{"compound": "Mo(110), with half a layer of O in threefold hollows (2×1)", "system": "reaction MoCl5 → MoCl4* + Cl* at a full inhibitor layer of butanethiol (bound by BuSH → C4H9S* + ½ H2; 5.0 per nm²), less one molecule per cell,, 1.82 nm² cell, gas at 10 Pa", "method": "transition-state theory on rev-vdW-DF2//r2SCAN+rVV10", "remark": "not checked against measurements; an unconfirmed saddle; each molecule is taken to wait as the bound ion; the adsorbed precursor is ionized, so this holds only at about one per cell; the reference layer relaxed to a lower form; with estimated vibrations", "Arrhenius activation energy of the reaction from the adsorbed state (400 °C) [eV]": 0.35, "log10 of the rate constant of the reaction from the adsorbed state in s⁻¹ (400 °C)": 9.8, "log10 of the forward rate per site in s⁻¹, ignoring the reverse reaction (400 °C)": 4.1}